Computed values

Compound	Space group	System	Method	Remark	Result
LiRhAl2	Fm-3m	-	PBEsol + Boltzmann transport	the same calculation in r2SCAN missed its lab check	λ_mfp at 295 K, from ρλ/ρ_e-ph 10.0 nm; current-weighted electron MFP at 295 K 10.9 nm
MgCu₄In	F-43m	-	RPBE + Boltzmann transport	the same calculation in r2SCAN missed its lab check	λ_mfp at 295 K, from ρλ/ρ_e-ph 8.79 nm; current-weighted electron MFP at 295 K 9.79 nm
hexagonal MoP	-	-	RPBE + Boltzmann transport	the same calculation in r2SCAN missed its lab check	electron mean free path λ along a at 295 K, from the ρλ product and the phonon-limited resistivity 10.1 nm; c-axis electron mean free path at 295 K, ρλ/ρ_ph 9.72 nm; current-weighted average electronic mean free path in the a direction at 295 K 10.3 nm; λ_e along c (current-weighted, T = 295 K) 10.4 nm
B2 RuSi	-	-	r2SCAN + SOC + Boltzmann transport	the same calculation in r2SCAN missed its lab check	λ_mfp at 295 K, from ρλ/ρ_e-ph 39.9 nm; current-weighted electron MFP at 295 K 45.0 nm
NbRh3	Pm-3m	-	PBEsol + Boltzmann transport	the same calculation in r2SCAN missed its lab check	λ_mfp at 295 K, from ρλ/ρ_e-ph 11.5 nm; current-weighted electron MFP at 295 K 13.6 nm
ZrMo₂ Laves phase	-	-	PBEsol + Boltzmann transport	the same calculation in r2SCAN missed its lab check	λ_mfp at 295 K, from ρλ/ρ_e-ph 9.13 nm; current-weighted electron MFP at 295 K 9.91 nm
MgAg₂Cd	Fm-3m	-	PBEsol + Boltzmann transport	the same calculation in r2SCAN missed its lab check	λ_mfp at 295 K, from ρλ/ρ_e-ph 20.8 nm; current-weighted electron MFP at 295 K 21.9 nm
body-centered cubic V	-	-	r2SCAN + Boltzmann transport	the phonons aren't converged; the mean free path is too short for Boltzmann transport to be reliable	λ_mfp at 295 K, from ρλ/ρ_e-ph 1.20 nm; current-weighted electron MFP at 295 K 1.39 nm
half-Heusler MgCuSn	-	-	r2SCAN + SOC + Boltzmann transport	the same calculation in r2SCAN missed its lab check	λ_mfp at 295 K, from ρλ/ρ_e-ph 18.0 nm; current-weighted electron MFP at 295 K 18.8 nm
ScPd	Pm-3m	-	r2SCAN + Boltzmann transport	this method missed its lab check	λ_mfp at 295 K, from ρλ/ρ_e-ph 7.65 nm; current-weighted electron MFP at 295 K 8.04 nm
YNi₄Si	Cmmm	in the setting with a < b	PBEsol + Boltzmann transport	the same calculation in r2SCAN missed its lab check	electron mean free path λ along a at 295 K, from the ρλ product and the phonon-limited resistivity 7.71 nm; EMFP at 295 K, ∥ b (ρλ product / phonon-limited resistivity) 7.98 nm; c-axis electron mean free path at 295 K, ρλ/ρ_ph 6.91 nm; current-weighted average electronic mean free path in the a direction at 295 K 8.58 nm; current-weighted average electronic mean free path in the b direction at 295 K 9.07 nm; λ_e along c (current-weighted, T = 295 K) 7.78 nm
LaNi₂Si	R-3m	-	r2SCAN + Boltzmann transport	this method missed its lab check	electron mean free path λ along a at 295 K, from the ρλ product and the phonon-limited resistivity 7.58 nm; c-axis electron mean free path at 295 K, ρλ/ρ_ph 5.54 nm; current-weighted average electronic mean free path in the a direction at 295 K 8.42 nm; λ_e along c (current-weighted, T = 295 K) 6.39 nm
CsCl-type MgRh	Pm-3m	-	PBEsol + Boltzmann transport	the same calculation in r2SCAN missed its lab check	λ_mfp at 295 K, from ρλ/ρ_e-ph 15.3 nm; current-weighted electron MFP at 295 K 16.4 nm
Al₂Y	Fd-3m	-	r2SCAN + SOC + Boltzmann transport	the same calculation in r2SCAN missed its lab check	λ_mfp at 295 K, from ρλ/ρ_e-ph 6.20 nm; current-weighted electron MFP at 295 K 7.67 nm
θ-CuAl₂	I4/mcm	-	RPBE + Boltzmann transport	the same calculation in r2SCAN missed its lab check	electron mean free path λ along a at 295 K, from the ρλ product and the phonon-limited resistivity 14.5 nm; c-axis electron mean free path at 295 K, ρλ/ρ_ph 12.2 nm; current-weighted average electronic mean free path in the a direction at 295 K 15.6 nm; λ_e along c (current-weighted, T = 295 K) 13.5 nm
B2 ScRu	Pm-3m	-	r2SCAN + Boltzmann transport	this method missed its lab check	λ_mfp at 295 K, from ρλ/ρ_e-ph 9.71 nm; current-weighted electron MFP at 295 K 11.1 nm
cubic Laves phase Al2La	Fd-3m	-	r2SCAN + Boltzmann transport	this method missed its lab check; the mean free path is too short for Boltzmann transport to be reliable	λ_mfp at 295 K, from ρλ/ρ_e-ph 3.21 nm; current-weighted electron MFP at 295 K 3.86 nm
Pd₅AgP	P4/mmm	-	PBEsol + Boltzmann transport	the same calculation in r2SCAN missed its lab check	electron mean free path λ along a at 295 K, from the ρλ product and the phonon-limited resistivity 13.6 nm; c-axis electron mean free path at 295 K, ρλ/ρ_ph 11.7 nm; current-weighted average electronic mean free path in the a direction at 295 K 14.9 nm; λ_e along c (current-weighted, T = 295 K) 13.0 nm
HfNi₂Si₂	I4/mmm	-	r2SCAN + SOC + Boltzmann transport	the same calculation in r2SCAN missed its lab check	electron mean free path λ along a at 295 K, from the ρλ product and the phonon-limited resistivity 7.65 nm; c-axis electron mean free path at 295 K, ρλ/ρ_ph 8.57 nm; current-weighted average electronic mean free path in the a direction at 295 K 8.59 nm; λ_e along c (current-weighted, T = 295 K) 9.38 nm
AlB2-type NbB₂	P6/mmm	-	PBEsol + Boltzmann transport	the same calculation in r2SCAN missed its lab check	electron mean free path λ along a at 295 K, from the ρλ product and the phonon-limited resistivity 7.25 nm; c-axis electron mean free path at 295 K, ρλ/ρ_ph 7.10 nm; current-weighted average electronic mean free path in the a direction at 295 K 7.92 nm; λ_e along c (current-weighted, T = 295 K) 7.80 nm
Heusler Rh₂CuSn	-	-	r2SCAN + SOC + Boltzmann transport	the same calculation in r2SCAN missed its lab check	λ_mfp at 295 K, from ρλ/ρ_e-ph 28.1 nm; current-weighted electron MFP at 295 K 33.5 nm
YNi₄B	P6/mmm	-	PBEsol + Boltzmann transport	the same calculation in r2SCAN missed its lab check	electron mean free path λ along a at 295 K, from the ρλ product and the phonon-limited resistivity 8.36 nm; c-axis electron mean free path at 295 K, ρλ/ρ_ph 9.36 nm; current-weighted average electronic mean free path in the a direction at 295 K 9.55 nm; λ_e along c (current-weighted, T = 295 K) 10.1 nm
beta-ZrSi	Cmcm	-	r2SCAN + SOC + Boltzmann transport	the same calculation in r2SCAN missed its lab check	electron mean free path λ along a at 295 K, from the ρλ product and the phonon-limited resistivity 17.9 nm; EMFP at 295 K, ∥ b (ρλ product / phonon-limited resistivity) 16.8 nm; c-axis electron mean free path at 295 K, ρλ/ρ_ph 18.8 nm; current-weighted average electronic mean free path in the a direction at 295 K 19.9 nm; current-weighted average electronic mean free path in the b direction at 295 K 18.0 nm; λ_e along c (current-weighted, T = 295 K) 20.4 nm
MgIn	P4/mmm	-	RPBE + Boltzmann transport	the same calculation in r2SCAN missed its lab check	electron mean free path λ along a at 295 K, from the ρλ product and the phonon-limited resistivity 13.5 nm; c-axis electron mean free path at 295 K, ρλ/ρ_ph 12.3 nm; current-weighted average electronic mean free path in the a direction at 295 K 14.0 nm; λ_e along c (current-weighted, T = 295 K) 12.8 nm